First-principles data

We ran r²SCAN+rVV10 on orthorhombic CsTa₇Te₄ in Cmmm, no. 65 and found that its energy of formation is -0.3 eV/atom.
We ran DFT (r2SCAN) on monoclinic KV₂O₅ in P2₁/c, no. 14 and found that its bulk modulus is 30 GPa.
When orthorhombic W₂TeSe₃ in Cmce, no. 64 is calculated with r²SCAN+rVV10, the energy of formation is -0.5 eV/atom.
We ran DFT (r2SCAN) on triclinic K₈Sr₈PbSn₇HCl₃₈F in P1, no. 1 and found that its Young's modulus is 31 GPa.